Simulation summary

trigonal Al₂Ca₃Si₄ in P-3m1, no. 164 was studied in PBEsol, where its logarithmic mean energy of the phonons that couple equals 15.8 meV, its London penetration depth without defects equals 62 nm, its coherence length without defects equals 194 nm, its spread of the superconducting gap over the Fermi surface equals 83 % and its product of λ and the phonons' mean square energy equals 285 meV². cubic AuCu₄Ti in F-43m, no. 216 was studied in isotropic Eliashberg theory in PBEsol, where its superconducting temperature by isotropic Eliashberg theory equals 3.4 K. Within the Bethe-Salpeter equation (on r²SCAN's bands, from G0W0's gap), monoclinic Cs₂O₅Se₂ in C2/c, no. 15 (gap: G0W0) is found to have a calculated photon energy of the first bright exciton (counted from G0W0's gap) of 4.85 eV. hexagonal GaYZn in P6₃mc, no. 186 was studied in r2SCAN, where its resistivity at 300 K equals 19.5 μΩ cm.